Computed values

GGA-PBEsol predicts that a neutral missing selenium atom (next to 1 Ga, 2 Mn and 1 V) in Mn3GaVSe8 [No. 160] (26-atom cell, μ_i = μ_i(pure element)) (remark: doubtful) has a defect formation energy of 2.02 eV.
LAK gives a (100)-oriented SnGe4Si surface [No. 119] (H-passivated thin film, t = 6.1 Å) an ionization potential of 4.61 eV.
r²SCAN gives Cu3Ag3Sn2Sb2 [Pm] a shear modulus (Hill average) of 18.66 GPa, a Young's modulus (Hill average) of 51.92 GPa, a highest zone-centre vibration of the computed cell of 180.3 cm⁻¹, a Poisson's ratio (Hill average) of 0.391, a longitudinal speed of sound in a polycrystal of 3.510 km/s and a transverse speed of sound in a polycrystal of 1.486 km/s.
r²SCAN gives a (110)-oriented Zr3ZnO surface [No. 63] (6.5 Å thick film) a mean distance to the nearest neighbour of 2.303 Å, a distance between the film's outermost nuclei of 5.229 Å and a shortest distance between two atoms of 2.122 Å.
HSE predicts that ZrWO4 [No. 141] has a density of states within about 0.4 eV of the Fermi level of 0.301 states/eV per atom.
HSE06+D3(BJ) gives Cu2VS4 [P-42m] a calculated band gap of 0.00 eV.
vdW-DF2 gives the (10-10) surface of Ca2MgAg3 [P-3m1] (8.7 Å film) (remark: doubtful) a density of states within about 0.2 eV of the Fermi level of 0.567 states/eV per atom.
r2SCAN+rVV10 predicts that a neutral missing silicon atom (site 2 of 3) in Ca2CoPt3Si4 [No. 115] (30-site supercell) (remark: doubtful) has a net spin moment of the cell of 2.761 μB.
HSE predicts that a (11-20)-oriented Ca2SnTe3 surface [No. 164] (8.9 Å thick film) has an ionization potential of 4.69 eV.
vdW-DF-cx gives Sr2SiO4 [No. 70] a mean electron mass of 0.42 electron masses.
TPSS predicts that cubic PdSe2 (remark: doubtful: it includes the strain energy of another functional's geometry) has an energy of formation of -0.21 eV per atom.
HISS gives a phosphorus atom occupying a nitrogen lattice site (6-fold site) in ZnHfN2 [No. 156] (sublattice concentration 1/18) a calculated widest gap near the Fermi level of 3.391 eV and a calculated gap between filled and empty levels of 3.391 eV.